DFT results

r2SCAN with semicore states run on amorphous In-Zn oxide (In:Zn = 5:1), O atom (bonded to 2 In and 2 Zn at 2.00 to 2.50 Å), defect-free, quenched sample 7 (remark: such values missed their lab check; a learned potential made the glass) finished: quadrupole coupling C_Q of ¹⁷O = 2.63 MHz
DFT-r2SCAN run on In-Ga-O in the amorphous phase (In:Ga at. ratio 1:2), O atom (bonded to 2 In and 2 Ga; 3.71 Å from the defect) at an O vacancy holding one H (charge -1; as H on metal; the missing O was bonded to 1 In and 3 Ga; nearest metals Ga at 1.4 Å, Ga at 2.0 Å, Ga at 2.3 Å, In at 3.1 Å and Ga at 3.3 Å) (remark: such values missed their lab check; a learned potential made the glass; metals trap two of the electrons, and in HSE06 such forms are almost never as stable as charge +1) finished: quadrupole coupling C_Q of ¹⁷O = -3.98 MHz, field-gradient asymmetry η = 0.42
LAK on r2SCAN geometries run on amorphous 1:2:1 indium-gallium-zinc oxide, O atom (bonded to 2 In, 1 Ga and 1 Zn; to 1 In, 1 Ga and 1 Zn without the defect; 2.86 Å from the defect) at interstitial H (charge -1; as a hydroxyl; nearest metals Zn at 2.3 Å, Zn at 2.4 Å, Zn at 2.6 Å, Ga at 2.8 Å and Ga at 3.5 Å) (remark: such values missed their lab check; a learned potential made the glass; metals trap two of the electrons, and in HSE06 such forms are almost never as stable as charge +1; includes a lasting rearrangement of the glass) finished: quadrupole coupling C_Q of ¹⁷O = 3.14 MHz
LAK on r2SCAN geometries run on underdense amorphous InGaZnO4 of density 4.75 g/cm³, O atom (bonded to 2 In and 1 Ga; to 2 In and 1 Zn without the defect; 2.35 Å from the defect) at an O vacancy with one H 4.3 Å away (charge +1; as H on metal; the missing O was bonded to 2 In and 1 Ga; the metals nearest to the vacant site are Ga at 1.9 Å, In at 2.4 Å, In at 2.9 Å, Zn at 3.3 Å and Zn at 4.0 Å) (remark: such values missed their lab check; a learned potential made the glass) finished: quadrupole coupling C_Q of ¹⁷O = 5.37 MHz
DFT-r2SCAN run on Ga-Zn-O in the amorphous phase (Ga:Zn at. ratio 1:1), O atom (bonded to 1 Ga and 3 Zn; 3.20 Å from the defect) at an O vacancy (charge +2; the missing O was bonded to 3 Ga; nearest metals Ga at 1.8 Å, Ga at 1.8 Å, Ga at 2.3 Å, Zn at 3.3 Å and Zn at 3.4 Å) (remark: such values missed their lab check; a learned potential made the glass; includes a lasting rearrangement of the glass) finished: quadrupole coupling C_Q of ¹⁷O = -2.36 MHz, field-gradient asymmetry η = 0.52
DFT-r2SCAN run on amorphous In-Ga-Zn oxide (In:Ga:Zn = 2:1:3), O atom (bonded to 2 In, 1 Ga and 1 Zn; 3.15 Å from the defect) at an O vacancy (charge +2; the missing O was bonded to 1 In, 1 Ga and 2 Zn; nearest metals Zn at 2.2 Å, Ga at 2.3 Å, Zn at 2.4 Å, In at 2.6 Å and Zn at 3.4 Å) (remark: such values missed their lab check; a learned potential made the glass) finished: quadrupole coupling C_Q of ¹⁷O = 2.70 MHz, field-gradient asymmetry η = 0.51
LAK on r2SCAN geometries run on amorphous Ga2O3, O atom (bonded to 3 Ga at 1.84 to 1.89 Å) (the 3rd highest in coupling of 4 such), defect-free, quenched sample 5 (remark: such values missed their lab check; a learned potential made the glass) finished: quadrupole coupling C_Q of ¹⁷O = 5.50 MHz
r2SCAN with semicore states run on amorphous 1:4:1 indium-gallium-zinc oxide, O atom (bonded to 2 In and 2 Zn at 1.96 to 2.26 Å), quenched, defect-free, sample ID 8 (remark: such values missed their lab check; a learned potential made the glass; the sign means little, as η is near 1) finished: quadrupole coupling C_Q of ¹⁷O = 1.93 MHz
LAK on r2SCAN geometries run on amorphous In-Ga-Zn oxide (In:Ga:Zn = 5:1:6), O atom (bonded to 1 In and 3 Zn; 3.98 Å from the defect) at an O vacancy holding two H (charge +2; as one H on metal and a hydroxyl; the missing O was bonded to 1 In and 2 Zn; nearest metals Zn at 1.9 Å, Zn at 2.0 Å, In at 2.2 Å, Zn at 2.7 Å and Zn at 3.1 Å) (remark: such values missed their lab check; a learned potential made the glass) finished: quadrupole coupling C_Q of ¹⁷O = -1.40 MHz
LAK on r2SCAN geometries run on In-Zn-O in the amorphous phase (In:Zn at. ratio 1:5), O atom (of a hydroxyl; neighbours Zn at 1.99 Å (which has 4 O), Zn at 2.07 Å (4 O), In at 2.17 Å (5 O); H at 1.022 Å; 1.02 Å from the defect) at interstitial H (charge +1; as a hydroxyl; nearest metals Zn at 2.4 Å, Zn at 2.5 Å, Zn at 2.5 Å, Zn at 2.6 Å and In at 2.7 Å) (remark: such values missed their lab check; a learned potential made the glass) finished: quadrupole coupling C_Q of ¹⁷O = -3.58 MHz, field-gradient asymmetry η = 0.47
HSE06 on r2SCAN geometries run on Ga-Zn-O in the amorphous phase (Ga:Zn at. ratio 2:1), O atom (bonded to 2 Ga and 1 Zn; 2.72 Å from the defect) at an O vacancy holding one H (charge +1; as H on metal; the missing O was bonded to 2 Ga and 1 Zn; nearest metals Ga at 1.7 Å, Zn at 3.0 Å, Ga at 3.0 Å, Ga at 3.2 Å and Ga at 3.5 Å) (remark: such values missed their lab check; a learned potential made the glass; includes a lasting rearrangement of the glass) finished: quadrupole coupling C_Q of ¹⁷O = 4.76 MHz
HSE06 on r2SCAN geometries run on amorphous 3:2:1 indium-gallium-zinc oxide, O atom (bonded to 1 In, 1 Ga and 1 Zn; 3.33 Å from the defect) at interstitial H (charge -1; as H on metal; nearest metals In at 1.8 Å, In at 2.2 Å, Ga at 3.0 Å, Zn at 3.6 Å and In at 3.7 Å) (remark: such values missed their lab check; a learned potential made the glass; usually not the lowest form at this charge; includes a lasting rearrangement of the glass) finished: quadrupole coupling C_Q of ¹⁷O = 6.33 MHz
HSE06 on r2SCAN geometries run on amorphous In-Ga oxide (In:Ga = 2:1), O atom (bonded to 2 In and 1 Ga; 3.25 Å from the defect) at an O vacancy holding one H (charge -1; as H on metal; the missing O was bonded to 2 In and 1 Ga; nearest metals In at 1.9 Å, In at 2.0 Å, Ga at 2.8 Å, In at 3.4 Å and In at 3.4 Å) (remark: such values missed their lab check; a learned potential made the glass; it may ionize in a larger cell; metals trap two of the electrons, and in HSE06 such forms are almost never as stable as charge +1; includes a lasting rearrangement of the glass) finished: quadrupole coupling C_Q of ¹⁷O = 4.83 MHz
DFT-r2SCAN run on amorphous 2:3:1 indium-gallium-zinc oxide, O atom (bonded to 1 In and 2 Ga; 3.28 Å from the defect) at interstitial H (charge +1; as a hydroxyl; nearest metals Zn at 2.5 Å, Ga at 2.6 Å, In at 2.6 Å, In at 2.7 Å and In at 2.7 Å) (remark: such values missed their lab check; a learned potential made the glass; the sign means little, as η is near 1) finished: quadrupole coupling C_Q of ¹⁷O = -5.37 MHz, field-gradient asymmetry η = 0.93
DFT-r2SCAN run on amorphous In-Ga-Zn oxide (In:Ga:Zn = 3:1:2), O atom (bonded to 4 In; 2.70 Å from the defect) at interstitial H (charge +1; as a hydroxyl; nearest metals Ga at 2.3 Å, In at 2.7 Å, In at 2.7 Å, In at 2.9 Å and In at 2.9 Å) (remark: such values missed their lab check; a learned potential made the glass; includes a lasting rearrangement of the glass) finished: quadrupole coupling C_Q of ¹⁷O = 4.44 MHz, field-gradient asymmetry η = 0.41
DFT-r2SCAN run on amorphous 1:3:6 indium-gallium-zinc oxide, O atom (bonded to 2 Ga and 1 Zn; 2.79 Å from the defect) at interstitial H (charge -1; as a hydroxyl; nearest metals Zn at 2.5 Å, Ga at 2.5 Å, Zn at 2.5 Å, Ga at 2.7 Å and Zn at 3.0 Å) (remark: such values missed their lab check; a learned potential made the glass; metals trap two of the electrons, and in HSE06 such forms are almost never as stable as charge +1; includes a lasting rearrangement of the glass) finished: quadrupole coupling C_Q of ¹⁷O = 3.97 MHz, field-gradient asymmetry η = 0.81
HSE06 on r2SCAN geometries run on amorphous In-Ga-Zn oxide (In:Ga:Zn = 1:1:2), O atom (bonded to 1 Ga and 3 Zn; 3.73 Å from the defect) at an O vacancy with one H 4.8 Å away (charge -1; as H on metal; the missing O was bonded to 1 In and 2 Zn; the metals nearest to the vacant site are In at 1.4 Å, Zn at 2.0 Å, Zn at 2.5 Å, Zn at 3.1 Å and Zn at 3.3 Å) (remark: such values missed their lab check; a learned potential made the glass; metals trap two of the electrons, and in HSE06 such forms are almost never as stable as charge +1) finished: quadrupole coupling C_Q of ¹⁷O = -2.43 MHz
LAK on r2SCAN geometries run on In-Ga-O in the amorphous phase (In:Ga at. ratio 3:1), O atom (bonded to 4 In at 2.15 to 2.29 Å), quenched, defect-free, sample ID 6 (remark: such values missed their lab check; a learned potential made the glass) finished: quadrupole coupling C_Q of ¹⁷O = 2.19 MHz
HSE06 on r2SCAN geometries run on amorphous 3:1:1 indium-gallium-zinc oxide, O atom (bonded to 2 In and 2 Zn; 2.56 Å from the defect) at interstitial H (charge +1; as a hydroxyl; nearest metals Zn at 2.3 Å, Zn at 2.5 Å, In at 2.6 Å, In at 2.8 Å and In at 2.8 Å) (remark: such values missed their lab check; a learned potential made the glass; includes a lasting rearrangement of the glass) finished: quadrupole coupling C_Q of ¹⁷O = -2.93 MHz
HSE06 on r2SCAN geometries run on amorphous 5:1:3 indium-gallium-zinc oxide, O atom (bonded to 3 In and 1 Zn; 3.97 Å from the defect) at an O vacancy holding two H (charge 0; as two H on metals; the missing O was bonded to 2 In, 1 Ga and 1 Zn; nearest metals Zn at 2.1 Å, Ga at 2.1 Å, In at 2.2 Å, In at 2.3 Å and In at 3.4 Å) (remark: such values missed their lab check; a learned potential made the glass) finished: quadrupole coupling C_Q of ¹⁷O = 2.27 MHz
DFT-r2SCAN run on In-Ga-O in the amorphous phase (In:Ga at. ratio 1:5), O atom (bonded to 1 In and 2 Ga; 3.09 Å from the defect) at interstitial H (charge -1; as a hydroxyl; nearest metals Ga at 2.6 Å, Ga at 2.7 Å, Ga at 2.8 Å, Ga at 2.9 Å and Ga at 3.0 Å) (remark: such values missed their lab check; a learned potential made the glass; metals trap two of the electrons, and in HSE06 such forms are almost never as stable as charge +1; includes a lasting rearrangement of the glass) finished: quadrupole coupling C_Q of ¹⁷O = 5.61 MHz, field-gradient asymmetry η = 0.38
HSE06 on r2SCAN geometries run on In-Zn-O in the amorphous phase (In:Zn at. ratio 2:1), O atom (bonded to 2 In and 2 Zn; 2.78 Å from the defect) at an O vacancy with one H 3.3 Å away (charge -1; as H on metal; the missing O was bonded to 3 In and 1 Zn; the metals nearest to the vacant site are In at 1.8 Å, In at 1.9 Å, In at 2.0 Å, In at 3.4 Å and In at 3.5 Å) (remark: such values missed their lab check; a learned potential made the glass; metals trap two of the electrons, and in HSE06 such forms are almost never as stable as charge +1) finished: quadrupole coupling C_Q of ¹⁷O = -2.62 MHz
DFT-r2SCAN run on In-Ga-O in the amorphous phase (In:Ga at. ratio 1:1), O atom (bonded to 1 In and 2 Ga; to 2 In and 2 Ga without the defect; 2.51 Å from the defect) at an O vacancy (charge +2; the missing O was bonded to 3 In and 1 Ga; nearest metals In at 2.3 Å, Ga at 2.4 Å, In at 2.6 Å, In at 2.8 Å and In at 3.8 Å) (remark: such values missed their lab check; a learned potential made the glass) finished: quadrupole coupling C_Q of ¹⁷O = 3.81 MHz, field-gradient asymmetry η = 0.66
LAK on r2SCAN geometries run on Ga-Zn-O in the amorphous phase (Ga:Zn at. ratio 1:2), O atom (bonded to 1 Ga and 3 Zn; 2.71 Å from the defect) at an O vacancy holding one H (charge -1; as H on metal; the missing O was bonded to 1 Ga and 3 Zn; nearest metals Zn at 1.8 Å, Zn at 1.9 Å, Zn at 1.9 Å, Ga at 2.3 Å and Zn at 3.2 Å) (remark: such values missed their lab check; a learned potential made the glass; metals trap two of the electrons, and in HSE06 such forms are almost never as stable as charge +1) finished: quadrupole coupling C_Q of ¹⁷O = -2.41 MHz